DFT results

Q: What does MACE-MPA-0 (machine-learned potential) give for Mg4Zn2GeO8 (I4/mmm)?
A: The bulk modulus is 136 GPa.

Q: What does SevenNet-0 (machine-learned potential) give for ordered Mg0.75Zn0.25S0.25Te0.75 (Pmm2)?
A: The bulk modulus is 40 GPa.